DFT results

Compound  Symmetry  System  Functional  Result
K1 N1 O2 Zr2  P63/mmc  treated as non-magnetic  r²SCAN  bulk modulus 131 GPa
Hf4AsN4Te  Pmmm  (001) surface  r²SCAN  WF 6.21 eV